When a nanosheet of 24H-CdI2 (3 ML) is calculated with PBE+D3(BJ), the direction-averaged hole mass m_h (harmonic mean) is 0.608 m0.

We ran PBE+D3(BJ) on a nanosheet of rhombohedral InSe (2 ML) (remark: doubtful) and found that its direction-averaged hole mass m_h (harmonic mean) is 2.274 m0.